{"compound": "TiCu3", "space_group": "Pmmn", "system": "(121) surface", "method": "DFT (r2SCAN)", "specific surface energy [J m⁻²]": 2.0}